At the r2SCAN meta-GGA level, an Sb atom dissolved interstitially in amorphous Ta36Si14N50 (largest-void insertion with ionic relaxation, mean of the per-site values) (remark: a learned potential made the glass) shows a Bader charge of Sb (at rest) of 0.06 e, a Bader volume of Sb (at rest) of 22.1 Å³, a magnetic moment of Sb (at rest) of 0.0 μB and a distance from Sb to its nearest atom (at rest) of 2.34 Å.

According to r²SCAN+rVV10, an isolated Sb atom on suspended single-layer h-BN containing a hexavacancy whose 6 edge atoms are each passivated by one H (at its adsorption site) has a Bader charge of Sb of 0.04 e, a Hirshfeld moment of Sb of 2.79 μB, a net spin moment of 3 μB, a shortest Sb-H distance of 3.46 Å, a shortest Sb-N distance of 4.10 Å and a shortest Sb-B distance of 4.11 Å.